tetragonal MgZr$_{2}$Rh (space group No. 99), under 3 GPa
functional: DFT-PBEsol
lowest zone-center optical phonon frequency (negative if imaginary): 132.8 cm^-1

rhombohedral ordered PbS$_{0.25}$Se$_{0.5}$Te$_{0.25}$ (space group No. 160)
functional: DFT-r2SCAN
remark: without LO-TO splitting
highest Γ-point phonon frequency: 198 cm^-1

rhombohedral Y$_{2}$RuNi$_{3}$ (space group No. 166)
functional: rVV10
mean atomic volume: 16 Å3/atom

ZrNbAs (space group I4/mmm), -0.8% biaxial strain in the (001) plane
functional: DFT-HSE06
remark: doubtful
energy difference ΔE with respect to the unstrained lattice: 2.392 meV/atom

rhombohedral vanadium(IV) sulfide (VS$_{2}$) (space group No. 160), -3.6% strain applied along the [1$\bar{1}$00] axis
functional: rVV10
density of states within about 0.2 eV of the Fermi energy: 0.445 states/eV per atom
average electron speed at the Fermi level: 1.741 10⁵ m/s
near-E$_{F}$ spin polarization: -47.74 %
maximum spin magnetic moment on a single atom: 0.759 μ_B
energy difference ΔE with respect to the unstrained lattice: 10.82 meV/atom
σ (uniaxial, tension positive): -5.502 GPa

monoclinic ZrIr$_{2}$SSe$_{5}$ (space group No. 8), under 3 GPa
functional: r2SCAN+rVV10
cell length a: 13.17 angstrom
b lattice parameter: 3.627 angstrom
lattice constant c: 7.883 angstrom
density ρ: 8.305 g/cm^3
mean nearest-neighbour distance: 2.467 angstrom
distance from selenium to the closest atom in its first coordination shell: 2.481 angstrom

cubic PdCuAl$_{2}$ (space group No. 225)
functional: HISS
computed VBM–CBM gap: 0.0 eV

rhombohedral B$_{5}$N$_{2}$As$_{3}$ (space group No. 160)
functional: DFT-r2SCAN
density ρ: 4.794 g/cm^3
mean nearest-neighbour distance: 1.785 angstrom
cell length a: 3.115 angstrom
lattice constant c: 37.94 angstrom
mean first-shell distance at the B site: 1.880 angstrom

TiGeO4 (space group I-4m2)
functional: DFT-PBEsol
lowest zone-center optical phonon frequency (negative if imaginary): 187.9 cm^-1
direction-averaged lattice contribution to the thermal conductivity at 300 K: 20.58 W/(m·K)
κ$_{ph}$(300 K) perpendicular to the c axis: 23.20 W/(m·K)
c-axis lattice thermal conductivity at 300 K: 15.35 W/(m·K)
κ$_{l}$,avg (300 K, no isotope scattering): 20.93 W/(m·K)

rhombohedral PbWF$_{6}$ (space group No. 148)
functional: DFT-PBEsol
E$_{f}$: -2.2 eV per atom

hexagonal Mg$_{5}$Li (space group No. 189)
functional: DFT-r2SCAN
ab-plane electron-phonon resistivity at 300 K: 6.661 μΩ cm
phonon-limited resistivity along the c axis at 300 K: 5.506 μΩ cm
e-ph coupling constant: 0.227
mean free path of electrons at 300 K: 23.31 nm

TaNbRu6 (space group P4/mmm)
functional: DFT-PBEsol
mean atomic volume: 14 Å3/atom

tetragonal RhNi$_{3}$Zn$_{4}$ (space group No. 123)
functional: PET-OMat-S (machine-learned potential)
mean atomic volume: 12 Å3/atom

tetragonal La$_{2}$NBi (space group No. 129)
functional: r2SCAN+SOC
density of states within about 0.2 eV of the Fermi energy: 0.099 states/eV per atom

tetragonal YPd$_{2}$Ge$_{2}$ (space group No. 139), -0.5% strain applied along the [100] axis
functional: DFT-PBEsol
mean atomic volume: 18 Å3/atom

tetragonal Mo$_{2}$RuNi (space group No. 123)
functional: DFT-r2SCAN
Debye temperature from elastic constants: 476.2 K